Calculated properties

Within r2SCAN+rVV10, orthorhombic CsAgMgS₂ [Cmme, no. 67] is found to have an electron mass (along c) of 0.40 m_e, an electron mass (along b) of 0.45 m_e and an electron mass (along a) of 0.52 m_e.
cubic Ca₃Rh₄Ge₁₃ [Pm3̄n, no. 223] was studied in r²SCAN, where its states at the Fermi level per eV per atom of its element (Ca 3d) equals 0.22, its states at the Fermi level per eV per atom of its element (Rh 4d) equals 0.26, its states at the Fermi level per eV per atom of its element (Ge 4s) equals 0.061 and its states at the Fermi level per eV per atom of its element (Ge 4p) equals 0.37.